## MgZn2O3 (space group Cmc21), Cmc21 order with 33% unlike pairs
GGA-PBEsol results
configurational energy relative to the ordered Cmc21 structure containing 56% unlike pairs: 2.839 meV atom⁻¹